{"formula": "Ga-Zn-O in the amorphous phase (Ga:Zn at. ratio 1:5)", "case": "O atom (bonded to 3 Zn; 3.28 Å from the defect) at interstitial H (charge +1; as a hydroxyl; nearest metals Ga at 2.4 Å, Zn at 2.4 Å, Zn at 2.5 Å, Ga at 2.6 Å and Zn at 2.7 Å)", "xc": "HSE06 on r²SCAN geometries", "remark": "such values missed their lab check; a learned potential made the glass", "quadrupole coupling C_Q of ¹⁷O [MHz]": 3.62}
{"formula": "amorphous Al2O3 film on amorphous InGa3Zn2O8", "case": "added N atom (bonded to 1 H at 1.02 Å, 1 Ga at 1.88 Å, 1 Zn at 1.96 Å and 1 Al at 2.01 Å; 0.5 Å into the amorphous InGa3Zn2O8 from the interface) at N on O's site with added H (charge 0; 1.0 Å into the amorphous InGa3Zn2O8 from the interface) in a stack", "xc": "PBEsol ΔSCF on HSE06 geometries", "remark": "atoms' shifts narrowly missed their lab check; one small model of the interface", "core-level N 1s binding energy (from the valence band maximum of amorphous InGa3Zn2O8, calibrated to one measured line) [eV]": 395.98}
{"formula": "β-Ga2O3", "sg": "C2/m", "case": "S on O's site next to S on O's site, charge +2, on the O site with 3 Ga at 1.84 to 1.94 Å, atom: Ga with 3 O at 1.80 to 1.83 Å and 1 S at 2.27 Å, 2.3 Å from the defect", "xc": "r²SCAN ΔSCF", "remark": "such values missed their lab check, which had only other elements", "core-level Ga 2p binding-energy shift (relative to the same site in the perfect crystal) [eV]": 0.97, "core-level Ga 2p binding-energy shift (relative to the mean over Ga's sites in the perfect crystal) [eV]": 1.01, "initial-state part of the Ga 2p shift (relative to the same site in the perfect crystal) [eV]": 1.23, "final-state (screening) part of the Ga 2p shift (relative to the same site in the perfect crystal) [eV]": -0.26}
{"formula": "reaction W((CH3)3CN)2(N(CH3)2)2(g) + 12 O3(g) → W(s) + 12 CO(g) + 15 H2(g) + 2 N2(g) + 12 O2(g)", "xc": "RPBE//rev-vdW-DF2", "remark": "this method missed its lab check, putting depositions too far uphill", "electronic reaction energy [eV]": -22.86, "reaction free energy with each gas at 1 bar (200 °C) [eV]": -45.10, "reaction free energy with each gas at 1 bar (300 °C) [eV]": -49.00, "reaction free energy with each gas at 1 bar (400 °C) [eV]": -52.89}
{"formula": "additional O atom in a-Ru46W28N26", "case": "single supercell, highest saddle of the minimax percolating path, d(W) = 1.95 Å, d(Ru) = 1.98, 2.00 Å, ZPE-uncorrected", "xc": "PBEsol on rescaled r²SCAN geometries", "remark": "not checked against measurements; the glass itself settled at a site, which makes this unsure; a most stable site has a host atom moved to another place, and a lower one may have been missed; for H in metallic glasses such barriers are mostly above the measured ones; a learned potential made the glass", "activation energy of diffusion [eV]": 2.24}
{"formula": "RuOF4 on Ru(0001) with 7.9 preadsorbed NH per nm²", "case": "A = 1.02 nm²", "xc": "RPBE//rev-vdW-DF2", "remark": "the same calculation in rev-vdW-DF2 missed its lab check on clean surfaces; the layer rearranges into a higher form than its reference, and a lower one may exist", "adsorption energy (negative if bound) [eV]": -2.18, "change in adsorption energy from the clean surface (positive if weaker) [eV]": 0.81}
{"formula": "amorphous In-Ga oxide (In:Ga = 1:5)", "case": "Ga atom (neighbours O at 1.90, 1.90, 1.95 and 2.05 Å; H at 1.66 Å; nearest metal Ga at 2.86 Å; 1.66 Å from the defect) at an O vacancy holding two H (charge 0; as two H on metals; the missing O was bonded to 3 Ga; nearest metals Ga at 2.0 Å, Ga at 2.1 Å, Ga at 2.5 Å, Ga at 3.4 Å and In at 3.5 Å)", "xc": "r²SCAN ΔSCF", "remark": "not checked against measurements; a learned potential made the glass", "core-level Ga 2p binding-energy shift (relative to its element's mean in the defect-free film) [eV]": -0.23}
{"formula": "CdTe (cadmium(II) telluride)", "sg": "F-43m, no. 216", "case": "Cu_i at the Cd-core interstitial-type Frank partial, (111) stacking fault bounded by a 1/3⟨111⟩ partial running along ⟨110⟩, minimum-energy core found, linear defect density 1 per 18.5 Å", "xc": "HSE06 on r²SCAN geometries", "remark": "the same calculation in r2SCAN missed its lab check in Si; one charge is missing in this method; includes the potential of a charged line, which depends on the cell", "binding energy to the dislocation (positive if they attract, Fermi level 0.93 eV above the valence band) [eV]": 0.58, "binding energy to the dislocation (positive if they attract, Fermi level 1.49 eV above the valence band) [eV]": 0.58}